DFT results

Q: What does r²SCAN + spin-orbit coupling + Boltzmann transport with a constant mean free path give for alpha-WB (I41/amd) (r2SCAN structure) (remark: the same calculation in r2SCAN missed its lab check)?
A: The apparent carrier density from the size of the mean Hall coefficient at 295 K is 4.52 ×10²² cm⁻³ and the Hall mobility at 295 K per nm of mean free path is 1.27 cm²/(V s).

Task: estimate the PBEsol + Boltzmann transport with a constant mean free path result for full-Heusler Ni2HfSn (structure optimized with r2SCAN) (remark: the same calculation in r2SCAN missed its lab check).
Answer: apparent carrier density from the size of the mean Hall coefficient at 295 K 2.02 ×10²² cm⁻³ and Hall mobility at 295 K per nm of mean free path 2.32 cm²/(V s)

Q: What does PBEsol + Boltzmann transport with a constant mean free path give for Sc9Ni5Ge8 (Immm, orthorhombic) (r2SCAN-relaxed structure, a < b < c) (remark: the same calculation in r2SCAN missed its lab check; may not be converged; so anisotropic that a polycrystal's value can lie far from the mean)?
A: The apparent carrier density from the size of the mean Hall coefficient at 295 K is 2.37 ×10²² cm⁻³ and the Hall mobility at 295 K per nm of mean free path is 1.01 cm²/(V s).

Q: What does LAK + Boltzmann transport with a constant mean free path give for YTe2 (P4/nmm, tetragonal) (structure optimized with r2SCAN) (remark: the same calculation in r2SCAN missed its lab check; without dispersion, so weakly bound layers or chains may lie too far apart; may not be converged; so anisotropic that a polycrystal's value can lie far from the mean; numerically unsure, as it hardly conducts in one direction)?
A: The apparent carrier density from the size of the mean Hall coefficient at 295 K is 0.591 ×10²² cm⁻³.

Task: estimate the r²SCAN + Boltzmann transport with a constant mean free path result for CsK2 (P63/mmc) (r2SCAN structure) (remark: this method missed its lab check; the bands' parts of the mean Hall coefficient nearly cancel, so unequal scattering could change even its sign).
Answer: apparent carrier density from the size of the mean Hall coefficient at 295 K 1.30 ×10²² cm⁻³ and Hall mobility at 295 K per nm of mean free path 1.31 cm²/(V s)

Q: What does PBEsol + Boltzmann transport with a constant mean free path give for Au3Cd (Pm-3m, cubic) (structure optimized with r2SCAN) (remark: the same calculation in r2SCAN missed its lab check)?
A: The apparent carrier density from the size of the mean Hall coefficient at 295 K is 8.24 ×10²² cm⁻³ and the Hall mobility at 295 K per nm of mean free path is 0.845 cm²/(V s).

Q: What does LAK + Boltzmann transport with a constant mean free path give for NaTl (P63/mmc, hexagonal) (structure optimized with r2SCAN) (remark: the same calculation in r2SCAN missed its lab check; so anisotropic that a polycrystal's value can lie far from the mean)?
A: The apparent carrier density from the size of the mean Hall coefficient at 295 K is 0.0899 ×10²² cm⁻³ and the Hall mobility at 295 K per nm of mean free path is 12.1 cm²/(V s).

Task: estimate the HSE06 + Boltzmann transport with a constant mean free path result for Nb3Al2C (P4132, cubic) (structure optimized with r2SCAN) (remark: the same calculation in r2SCAN missed its lab check).
Answer: apparent carrier density from the size of the mean Hall coefficient at 295 K 0.432 ×10²² cm⁻³ and Hall mobility at 295 K per nm of mean free path 4.04 cm²/(V s)

Q: What does r²SCAN + spin-orbit coupling + Boltzmann transport with a constant mean free path give for Ti2ReB2 (P4/mbm, tetragonal) (structure optimized with r2SCAN) (remark: the same calculation in r2SCAN missed its lab check; so anisotropic that a polycrystal's value can lie far from the mean)?
A: The apparent carrier density from the size of the mean Hall coefficient at 295 K is 3.15 ×10²² cm⁻³ and the Hall mobility at 295 K per nm of mean free path is 1.04 cm²/(V s).

Q: What does PBEsol + Boltzmann transport with a constant mean free path give for Zr2CuSi4 (Cmcm, orthorhombic) (geometry optimized at the r²SCAN level, axis convention c < a < b) (remark: the same calculation in r2SCAN missed its lab check; so anisotropic that a polycrystal's value can lie far from the mean)?
A: The apparent carrier density from the size of the mean Hall coefficient at 295 K is 0.928 ×10²² cm⁻³ and the Hall mobility at 295 K per nm of mean free path is 2.82 cm²/(V s).

Q: What does HSE06 + Boltzmann transport with a constant mean free path give for beta-MgAgSb (structure optimized with r2SCAN) (remark: the same calculation in r2SCAN missed its lab check)?
A: The apparent carrier density from the size of the mean Hall coefficient at 295 K is 0.580 ×10²² cm⁻³ and the Hall mobility at 295 K per nm of mean free path is 1.53 cm²/(V s).

Task: estimate the HSE06 + Boltzmann transport with a constant mean free path result for BaZn2Si2 (I4/mmm, tetragonal) (structure optimized with r2SCAN) (remark: the same calculation in r2SCAN missed its lab check).
Answer: apparent carrier density from the size of the mean Hall coefficient at 295 K 0.958 ×10²² cm⁻³ and Hall mobility at 295 K per nm of mean free path 2.11 cm²/(V s)

Q: What does r²SCAN + Boltzmann transport with a constant mean free path give for ZrCu2Cd (Fm-3m, cubic) (structure optimized with r2SCAN) (remark: this method missed its lab check)?
A: The apparent carrier density from the size of the mean Hall coefficient at 295 K is 1.67 ×10²² cm⁻³ and the Hall mobility at 295 K per nm of mean free path is 2.36 cm²/(V s).

Task: estimate the r²SCAN + Boltzmann transport with a constant mean free path result for PdCu4 (P42/m, tetragonal) (structure optimized with r2SCAN) (remark: this method missed its lab check; the bands' parts of the mean Hall coefficient nearly cancel, so unequal scattering could change even its sign).
Answer: apparent carrier density from the size of the mean Hall coefficient at 295 K 26.8 ×10²² cm⁻³ and Hall mobility at 295 K per nm of mean free path 0.236 cm²/(V s)

Task: estimate the PBEsol + Boltzmann transport with a constant mean free path result for YCu2Si2 (I4/mmm, tetragonal) (structure optimized with r2SCAN) (remark: the same calculation in r2SCAN missed its lab check).
Answer: apparent carrier density from the size of the mean Hall coefficient at 295 K 2.01 ×10²² cm⁻³ and Hall mobility at 295 K per nm of mean free path 1.99 cm²/(V s)

Task: estimate the LAK + Boltzmann transport with a constant mean free path result for Li2PtSb (F-43m) (r2SCAN structure) (remark: the same calculation in r2SCAN missed its lab check).
Answer: apparent carrier density from the size of the mean Hall coefficient at 295 K 2.43 ×10²² cm⁻³ and Hall mobility at 295 K per nm of mean free path 2.21 cm²/(V s)

Task: estimate the HSE06 + Boltzmann transport with a constant mean free path result for Ca5Pd2 (C2/c) (r2SCAN structure, axes b < c < a) (remark: the same calculation in r2SCAN missed its lab check).
Answer: apparent carrier density from the size of the mean Hall coefficient at 295 K 1.62 ×10²² cm⁻³ and Hall mobility at 295 K per nm of mean free path 1.57 cm²/(V s)

Q: What does PBEsol + Boltzmann transport with a constant mean free path give for YGa6 (P4/nbm, tetragonal) (structure optimized with r2SCAN) (remark: the same calculation in r2SCAN missed its lab check; so anisotropic that a polycrystal's value can lie far from the mean)?
A: The apparent carrier density from the size of the mean Hall coefficient at 295 K is 2.55 ×10²² cm⁻³ and the Hall mobility at 295 K per nm of mean free path is 0.988 cm²/(V s).

Q: What does LAK + Boltzmann transport with a constant mean free path give for BaPd2Sb2 (I4/mmm, tetragonal) (structure optimized with r2SCAN) (remark: the same calculation in r2SCAN missed its lab check; without dispersion, so weakly bound layers or chains may lie too far apart)?
A: The apparent carrier density from the size of the mean Hall coefficient at 295 K is 14.8 ×10²² cm⁻³ and the Hall mobility at 295 K per nm of mean free path is 0.266 cm²/(V s).

Q: What does r²SCAN + Boltzmann transport with a constant mean free path give for W3Ni2N (P4132, cubic) (structure optimized with r2SCAN) (remark: this method missed its lab check; the bands' parts of the mean Hall coefficient nearly cancel, so unequal scattering could change even its sign)?
A: The apparent carrier density from the size of the mean Hall coefficient at 295 K is 2.42 ×10²² cm⁻³ and the Hall mobility at 295 K per nm of mean free path is 0.681 cm²/(V s).

Q: What does HSE06 + Boltzmann transport with a constant mean free path give for beta-LuAlB4 (geometry optimized at the r²SCAN level, axis convention c < a < b) (remark: the same calculation in r2SCAN missed its lab check; so anisotropic that a polycrystal's value can lie far from the mean)?
A: The apparent carrier density from the size of the mean Hall coefficient at 295 K is 3.37 ×10²² cm⁻³ and the Hall mobility at 295 K per nm of mean free path is 0.836 cm²/(V s).

Task: estimate the r²SCAN + spin-orbit coupling + Boltzmann transport with a constant mean free path result for IrSn4 (Ccce, orthorhombic) (geometry optimized at the r²SCAN level, axis convention c < a < b) (remark: the same calculation in r2SCAN missed its lab check).
Answer: apparent carrier density from the size of the mean Hall coefficient at 295 K 1.92 ×10²² cm⁻³ and Hall mobility at 295 K per nm of mean free path 1.55 cm²/(V s)

Q: What does LAK + Boltzmann transport with a constant mean free path give for La3Cu4P4O2 (I4/mmm, tetragonal) (structure optimized with r2SCAN) (remark: the same calculation in r2SCAN missed its lab check; may not be converged; so anisotropic that a polycrystal's value can lie far from the mean)?
A: The apparent carrier density from the size of the mean Hall coefficient at 295 K is 0.584 ×10²² cm⁻³ and the Hall mobility at 295 K per nm of mean free path is 3.13 cm²/(V s).

Task: estimate the PBEsol + Boltzmann transport with a constant mean free path result for Cu3SbS4 (Pmn21) (r2SCAN structure, axes c < b < a) (remark: the same calculation in r2SCAN missed its lab check; its Fermi surface is small, so slight doping could change this greatly; it has a gap, or nearly one, in some functional, so may be no metal).
Answer: apparent carrier density from the size of the mean Hall coefficient at 295 K 0.166 ×10²² cm⁻³ and Hall mobility at 295 K per nm of mean free path 1.53 cm²/(V s)